First-principles data

* slab model of the orthorhombic Pca21 HfO<sub>2</sub> (001) surface (free-standing, 3 cation layers), polar c axis, 26 Å² surface cell with 2 H<sub>2</sub>O adsorbed per face and 1 H⁺ moved from the P+ face to the P− face: PBEsol on r2SCAN+rVV10 geometries (remark: not checked against measurements; sensitive to the arrangement of H) vacuum level at the polarization's positive face minus that at its negative face 0.46 eV
* slab model of the orthorhombic Pca21 Hf<sub>0.5</sub>Zr<sub>0.5</sub>O<sub>2</sub> (111) surface (free-standing, 3 cation layers), both faces modified, each with 4 × (2 F replacing one O) per 45 Å² cell, Hf and Zr occupying alternate planes, polar along c: r2SCAN+rVV10 (remark: not checked against measurements; it may have no barrier to the lower form; only metastable) vacuum level at the polarization's positive face minus that at its negative face 0.17 eV, change in ionisation energy from the bare film (from the bulk band edge, mean of both faces) 1.71 eV
* slab model of the orthorhombic Pca21 ZrO<sub>2</sub> (101) surface (free-standing, 8 cation layers), polar axis ∥ c, biaxial strain ε = +1.5%, uncapped: PBEsol on r2SCAN+rVV10 geometries (remark: not checked against measurements; it may have no barrier to the lower form; only metastable) vacuum level at the polarization's positive face minus that at its negative face -1.17 eV